First-principles data

amorphous ternary oxide containing indium and zinc in a mole ratio of 2 to 1, O atom (bonded to 2 In and 2 Zn; to 3 In and 2 Zn without the defect; 3.00 Å from the defect) at an O vacancy holding one H (charge -1; as H on metal; the missing O was bonded to 3 In; nearest metals In at 1.7 Å, In at 2.3 Å, In at 2.5 Å, In at 3.0 Å and In at 3.0 Å) | LAK on r2SCAN geometries (remark: such values missed their lab check; a learned potential made the glass; the structure isn't a minimum in HSE06; it may ionize in a larger cell; metals trap two of the electrons, and in HSE06 such forms are almost never as stable as charge +1) | oxygen-17 quadrupolar coupling C_Q: 4.05 MHz